DFT results

PBEsol run on InGaS3 [C2/m, No. 12], (100) surface plane, 8.0 Å film finished: surface energy = 0.29 J/m²
PBEsol run on dhcp K [P63/mmc], (10-10) surface, 12.2 Å film finished: electronic density of states near the Fermi level (within about 0.2 eV) = 0.801 states/eV per atom
PBEsol run on SiGe2N4 [Imma, No. 74] finished: crystallographic density D_x = 5.806 g/cm3, mean nearest-neighbour distance = 1.896 Å, lattice parameter a = 5.688 Å, b-axis length = 5.716 Å, c-axis length = 8.070 Å, mean interatomic distance between silicon and its 6 nearest neighbouring atoms = 1.908 Å
WC run on ordered Sc0.6In0.4N [C2/m, No. 12], Zn(In) center, 1 in 6 finished: theoretical largest E_g near the Fermi energy = 1.183 eV, theoretical E_gap (HOMO-LUMO) = 0.000 eV
LDA run on HfNb3O8 [Pmmm, No. 47] finished: electronic density of states near the Fermi level (within about 0.4 eV) = 0.449 states/eV per atom
LDA run on GaN, (10-10) surface plane, 5.5 Å film (remark: doubtful: it includes the strain energy of another functional's geometry) finished: surface energy = 1.85 J/m²
PBEsol run on Sc4Au4SnGe3 [P-43m, No. 215] (remark: doubtful: the gap is so narrow that the bands may be inverted) finished: hole eff. mass (directional harmonic avg.) = 0.263 m_e
PBEsol run on ThCr2Si2-type BaFe2As2, (101) surface plane, 11.4 Å film (remark: doubtful) finished: electronic density of states near the Fermi level (within about 0.2 eV) = 1.242 states/eV per atom